Simulation summary

* rhombohedral La6RuIr2Rh [R3], neutral V_{Ir} center (next to 6 La and 1 Rh), calculated in a cell of 30 atoms: r2SCAN+D3(BJ)-ATM DOS near E_F (about ±0.4 eV) 0.595 states/eV per atom